Formula, Space group, Case, Theory, Remark, Result
monoclinic ZrO2, P21/c, "Bi on Zr's site, net spin 0 μB at charge +1 and 1 μB at charge 0", HISS, one charge is never the lowest (negative U); the host also self-traps holes; such values missed their lab check, emission FWHM at 0 K for hole capture in charge state 0 0.61 eV
α-aluminum oxide, -, "nickel replacing aluminum, net spin 1 μB at charge 0 and 2 μB at charge -1", DD-r2SCAN, a lower electronic state was found; such values missed their lab check, emission FWHM at 0 K for electron capture in charge state 0 0.82 eV; emission FWHM at 0 K for hole capture in charge state -1 0.66 eV